Calculations on the $\mathrm{Y_{Al}}$-$\mathrm{C_{O}}$ complex in corundum (aluminum(III) oxide) (charge 0, spin 1, about C1 symmetry, nucleus: O with 4 Al at 1.85 to 1.99 Å, 2.63 Å from the atom with the most spin) with hybrid DFT (HSE06) yield a net p spin on the atom (in its PAW sphere) of 0.037 electrons.
Calculations on Sr on Hf's site next to W on Hf's site in monoclinic HfO2 (P21/c) (charge +1, spin 1/2, about C1 symmetry, nucleus: O with 2 Hf at 2.03 to 2.08 Å, 1 O at 2.07 Å and 1 Sr at 2.37 Å, with the most spin) with hybrid DFT (HSE06) (remark: this charge is never the stable one) yield a net p spin on the atom (in its PAW sphere) of 0.456 electrons.